the gas-phase reaction [InCl2(OAc)]2 → 2 InCl2(OAc) was studied in a collision-limit estimate on PBE0-D3(BJ) (remark: not checked against measurements), where its log10 of an upper bound on the high-pressure rate constant in s⁻¹ (200 °C) equals 7.8, its log10 of an upper bound on the high-pressure rate constant in s⁻¹ (300 °C) equals 9.7 and its log10 of an upper bound on the high-pressure rate constant in s⁻¹ (400 °C) equals 11.0.
the gas-phase reaction Ag(hfac)(PH3) → Ag(hfac) + PH3 (hfac: hexafluoroacetylacetonato) was studied in a collision-limit estimate on ωB97M-V//PBE0-D3(BJ) (remark: not checked against measurements), where its log10 of an upper bound on the high-pressure rate constant in s⁻¹ (200 °C) equals 4.8, its log10 of an upper bound on the high-pressure rate constant in s⁻¹ (300 °C) equals 7.0 and its log10 of an upper bound on the high-pressure rate constant in s⁻¹ (400 °C) equals 8.5.
the gas-phase reaction CuCp → Cu + Cp was studied in a collision-limit estimate on CCSD(T)//PBE0-D3(BJ) (remark: not checked against measurements; the program warned about an electronic state), where its log10 of an upper bound on the high-pressure rate constant in s⁻¹ (200 °C) equals -11.1, its log10 of an upper bound on the high-pressure rate constant in s⁻¹ (300 °C) equals -6.2 and its log10 of an upper bound on the high-pressure rate constant in s⁻¹ (400 °C) equals -2.7.
the gas-phase reaction AlMeF2 → AlF2 + Me was studied in a collision-limit estimate on PBE0-D3(BJ) (remark: not checked against measurements), where its log10 of an upper bound on the high-pressure rate constant in s⁻¹ (200 °C) equals -20.3, its log10 of an upper bound on the high-pressure rate constant in s⁻¹ (300 °C) equals -13.7 and its log10 of an upper bound on the high-pressure rate constant in s⁻¹ (400 °C) equals -9.0.
Within a collision-limit estimate on PBE0-D3(BJ), the gas-phase reaction Sr(C5Me5)2 → Sr(C5Me5) + C5Me5 (remark: not checked against measurements) is found to have a log10 of an upper bound on the high-pressure rate constant in s⁻¹ (200 °C) of -15.6, a log10 of an upper bound on the high-pressure rate constant in s⁻¹ (300 °C) of -9.5 and a log10 of an upper bound on the high-pressure rate constant in s⁻¹ (400 °C) of -5.3.
the gas-phase reaction Cu(acac)(CNMe) → Cu(acac) + CNMe (CNMe: methyl isocyanide, acac: acetylacetonato) was studied in a collision-limit estimate on ωB97M(2)//PBE0-D3(BJ) (remark: not checked against measurements), where its log10 of an upper bound on the high-pressure rate constant in s⁻¹ (200 °C) equals -3.9, its log10 of an upper bound on the high-pressure rate constant in s⁻¹ (300 °C) equals -0.2 and its log10 of an upper bound on the high-pressure rate constant in s⁻¹ (400 °C) equals 2.4.
the gas-phase reaction [AlMe2(OMe)]2 → 2 AlMe2(OMe) was studied in a collision-limit estimate on ωB97M(2)//PBE0-D3(BJ) (remark: not checked against measurements), where its log10 of an upper bound on the high-pressure rate constant in s⁻¹ (200 °C) equals -5.7, its log10 of an upper bound on the high-pressure rate constant in s⁻¹ (300 °C) equals -1.1 and its log10 of an upper bound on the high-pressure rate constant in s⁻¹ (400 °C) equals 2.1.
Within a collision-limit estimate on CCSD(T)//PBE0-D3(BJ), the gas-phase reaction CuCp(NH3) → CuCp + NH3 (remark: not checked against measurements) is found to have a log10 of an upper bound on the high-pressure rate constant in s⁻¹ (200 °C) of -0.9, a log10 of an upper bound on the high-pressure rate constant in s⁻¹ (300 °C) of 2.2 and a log10 of an upper bound on the high-pressure rate constant in s⁻¹ (400 °C) of 4.3.
Within a collision-limit estimate on ωB97M-V//PBE0-D3(BJ), the gas-phase reaction Mo(PF3)5 → Mo(PF3)4 + PF3 (remark: not checked against measurements) is found to have a log10 of an upper bound on the high-pressure rate constant in s⁻¹ (200 °C) of 1.4, a log10 of an upper bound on the high-pressure rate constant in s⁻¹ (300 °C) of 4.4 and a log10 of an upper bound on the high-pressure rate constant in s⁻¹ (400 °C) of 6.6.
the gas-phase reaction GeCl3(O2CH) → GeCl3 + O2CH was studied in a collision-limit estimate on CCSD(T)//PBE0-D3(BJ) (remark: not checked against measurements; a large T1 diagnostic; the program warned about an electronic state), where its log10 of an upper bound on the high-pressure rate constant in s⁻¹ (200 °C) equals -23.2, its log10 of an upper bound on the high-pressure rate constant in s⁻¹ (300 °C) equals -15.8 and its log10 of an upper bound on the high-pressure rate constant in s⁻¹ (400 °C) equals -10.6.
Within a collision-limit estimate on ωB97M-V//PBE0-D3(BJ), the gas-phase reaction InMeCl2 → InMeCl + Cl (remark: not checked against measurements) is found to have a log10 of an upper bound on the high-pressure rate constant in s⁻¹ (200 °C) of -26.0, a log10 of an upper bound on the high-pressure rate constant in s⁻¹ (300 °C) of -18.5 and a log10 of an upper bound on the high-pressure rate constant in s⁻¹ (400 °C) of -13.3.
Within a collision-limit estimate on ωB97M-V//PBE0-D3(BJ), the gas-phase reaction RuH2(PF3)4 → RuH(PF3)4 + H (remark: not checked against measurements) is found to have a log10 of an upper bound on the high-pressure rate constant in s⁻¹ (200 °C) of -18.6, a log10 of an upper bound on the high-pressure rate constant in s⁻¹ (300 °C) of -12.4 and a log10 of an upper bound on the high-pressure rate constant in s⁻¹ (400 °C) of -8.0.
Within a collision-limit estimate on r2SCAN-D4//PBE0-D3(BJ), the gas-phase reaction Rh(Me-amd)(C2H4)2 → Rh(Me-amd)(C2H4) + C2H4 (Me-amd: N,N'-dimethylacetamidinato) (remark: not checked against measurements) is found to have a log10 of an upper bound on the high-pressure rate constant in s⁻¹ (200 °C) of -0.5 and a log10 of an upper bound on the high-pressure rate constant in s⁻¹ (300 °C) of 2.8.
Within a collision-limit estimate on CCSD(T)//PBE0-D3(BJ), the gas-phase reaction HfF(OMe)3 → Hf(OMe)3 + F (remark: not checked against measurements) is found to have a log10 of an upper bound on the high-pressure rate constant in s⁻¹ (200 °C) of -55.8, a log10 of an upper bound on the high-pressure rate constant in s⁻¹ (300 °C) of -42.9 and a log10 of an upper bound on the high-pressure rate constant in s⁻¹ (400 °C) of -33.8.
Within a collision-limit estimate on r2SCAN-D4//PBE0-D3(BJ), the gas-phase reaction Cu(nacnac)(PH3) → Cu(nacnac) + PH3 (nacnac: N,N'-dimethyl-2,4-pentanediiminato) (remark: not checked against measurements) is found to have a log10 of an upper bound on the high-pressure rate constant in s⁻¹ (200 °C) of 3.1, a log10 of an upper bound on the high-pressure rate constant in s⁻¹ (300 °C) of 5.6 and a log10 of an upper bound on the high-pressure rate constant in s⁻¹ (400 °C) of 7.4.
the gas-phase reaction MgCp(CF3) → MgCp + CF3 was studied in a collision-limit estimate on CCSD(T)//PBE0-D3(BJ) (remark: not checked against measurements), where its log10 of an upper bound on the high-pressure rate constant in s⁻¹ (200 °C) equals -13.8, its log10 of an upper bound on the high-pressure rate constant in s⁻¹ (300 °C) equals -8.2 and its log10 of an upper bound on the high-pressure rate constant in s⁻¹ (400 °C) equals -4.2.
Within a collision-limit estimate on PBE0-D3(BJ), the gas-phase reaction VO(OiPr)3 → VO(OiPr)2 + OiPr (remark: not checked against measurements) is found to have a log10 of an upper bound on the high-pressure rate constant in s⁻¹ (200 °C) of -16.6, a log10 of an upper bound on the high-pressure rate constant in s⁻¹ (300 °C) of -9.9 and a log10 of an upper bound on the high-pressure rate constant in s⁻¹ (400 °C) of -5.2.
the gas-phase reaction TiCpCl3 → TiCpCl2 + Cl was studied in a collision-limit estimate on ωB97M-V//PBE0-D3(BJ) (remark: not checked against measurements), where its log10 of an upper bound on the high-pressure rate constant in s⁻¹ (200 °C) equals -19.3, its log10 of an upper bound on the high-pressure rate constant in s⁻¹ (300 °C) equals -13.0 and its log10 of an upper bound on the high-pressure rate constant in s⁻¹ (400 °C) equals -8.5.
Within a collision-limit estimate on CCSD(T)//PBE0-D3(BJ), the gas-phase reaction Ti(CF3)(OMe)3 → Ti(OMe)3 + CF3 (remark: not checked against measurements) is found to have a log10 of an upper bound on the high-pressure rate constant in s⁻¹ (200 °C) of -9.0, a log10 of an upper bound on the high-pressure rate constant in s⁻¹ (300 °C) of -3.9 and a log10 of an upper bound on the high-pressure rate constant in s⁻¹ (400 °C) of -0.4.
Within a collision-limit estimate on ωB97M(2)//PBE0-D3(BJ), the gas-phase reaction In(SiH3)Cl2 → In(SiH3)Cl + Cl (remark: not checked against measurements) is found to have a log10 of an upper bound on the high-pressure rate constant in s⁻¹ (200 °C) of -25.3, a log10 of an upper bound on the high-pressure rate constant in s⁻¹ (300 °C) of -17.9 and a log10 of an upper bound on the high-pressure rate constant in s⁻¹ (400 °C) of -12.7.
Within a collision-limit estimate on ωB97M-V//PBE0-D3(BJ), the gas-phase reaction AlH3(py) → AlH3 + pyridine (py: pyridine) (remark: not checked against measurements) is found to have a log10 of an upper bound on the high-pressure rate constant in s⁻¹ (200 °C) of 3.4, a log10 of an upper bound on the high-pressure rate constant in s⁻¹ (300 °C) of 5.8 and a log10 of an upper bound on the high-pressure rate constant in s⁻¹ (400 °C) of 7.4.
Within a collision-limit estimate on ωB97M(2)//PBE0-D3(BJ), the gas-phase reaction MoCl5(PH3) → MoCl5 + PH3 (remark: not checked against measurements) is found to have a log10 of an upper bound on the high-pressure rate constant in s⁻¹ (200 °C) of 10.3, a log10 of an upper bound on the high-pressure rate constant in s⁻¹ (300 °C) of 11.6 and a log10 of an upper bound on the high-pressure rate constant in s⁻¹ (400 °C) of 12.5.
Within a collision-limit estimate on PBE0-D3(BJ), the gas-phase reaction Ti(C5Me5)(OMe)3 → Ti(OMe)3 + C5Me5 (remark: not checked against measurements) is found to have a log10 of an upper bound on the high-pressure rate constant in s⁻¹ (200 °C) of -8.9, a log10 of an upper bound on the high-pressure rate constant in s⁻¹ (300 °C) of -3.7 and a log10 of an upper bound on the high-pressure rate constant in s⁻¹ (400 °C) of -0.1.
Within a collision-limit estimate on PBE0-D3(BJ), the gas-phase reaction Ru(Me-amd)2(CO)2 → Ru(Me-amd)2(CO) + CO (Me-amd: N,N'-dimethylacetamidinato) (remark: not checked against measurements) is found to have a log10 of an upper bound on the high-pressure rate constant in s⁻¹ (200 °C) of -2.3 and a log10 of an upper bound on the high-pressure rate constant in s⁻¹ (300 °C) of 1.3.